We ran r²SCAN on Ba3Sr4In [P4/mmm] and found that its nearest neighbours (Sr–In) is 3.53 Å, its nearest neighbours (Sr–Sr) is 3.97 Å and its nearest neighbours (Ba–Ba) is 4.13 Å.
We ran r²SCAN on CaAg2GeSi [I4mm] and found that its nearest neighbours (Ge–Si) is 2.33 Å, its nearest neighbours (Ag–Si) is 2.58 Å and its nearest neighbours (Ca–Ge) is 3.24 Å.